Calculated properties

As dangling bond (backed by two Ga and one In) with O in place of the As near the interface of Al2O3 on In0.5Ga0.5As(110), d = 0.6 Å into In0.5Ga0.5As, measured from interface 1 (Al2O3 on the upper (110) face of In0.5Ga0.5As) / TASK (remark: one site in one model; one charge is only metastable; the same calculation in HSE06 missed its lab check) / +1/0 CTL relative to the In0.5Ga0.5As VBM -0.74 eV
near-interface H interstitial at coherently strained In0.5Ga0.5As on InP(001), distance 3.1 Å into In0.5Ga0.5As from interface 1, bonding: 1 As at q = +1, 1 Ga at q = -1 / HSE06 hybrid DFT (remark: one site in one model; a metastable level; its depth differs with its charge; this method missed its lab check) / 0/-1 CTL relative to the In0.5Ga0.5As VBM 0.47 eV / E_C − E_t (0/-1, In0.5Ga0.5As) 0.04 eV / 0/-1 CTL relative to the InP VBM 0.93 eV / E_C − E_t (0/-1, InP) 0.39 eV